| Compound | Space group | Case | Method | Mean magnitude of the sphere-integrated spin moment per V atom, omitting 4f moments [Bohr magnetons] |
|---|---|---|---|---|
| Y0.5Pr0.5VO3 | Pnma | randomly mixed alloy | r2SCAN+U | 1.51 |